{"compound": "La4O19Os6", "space_group": "#197", "method": "r2SCAN", "LSPR quality factor −ε′/ε″ (λ = 633 nm)": 0.00, "reflectivity at 633 nm [%]": 16, "imaginary part of the interband dielectric function averaged over 800–2500 nm": 8.2, "average C_abs/V of a small sphere in water (λ = 700–1350 nm) [μm² per μm³]": 8.1, "average C_abs/V of a small sphere in water (λ = 400–700 nm) [μm² per μm³]": 3.7}